DFT results

formula & space group & theory & remark & result \\
\hline
C$_9$H$_{16}$ClCuNO$_8$ & #2 & HSE06 & - & size of the largest magnetic moment inside any copper atomic sphere 0.77 Bohr magnetons \\
KLiMnO$_2$ & #12 & HSE06 & - & size of the largest magnetic moment inside any manganese atomic sphere 3.92 Bohr magnetons \\
CaTbMo$_2$O$_8$ & #82 & HSE06 & 4f moments left out & size of the largest magnetic moment inside any molybdenum atomic sphere 0.45 Bohr magnetons \\
Rb$_3$Rh$_2$O$_6$ & #148 & HSE06 & - & size of the largest magnetic moment inside any rhodium atomic sphere 0.85 Bohr magnetons; size of the largest magnetic moment inside any oxygen atomic sphere 0.20 Bohr magnetons \\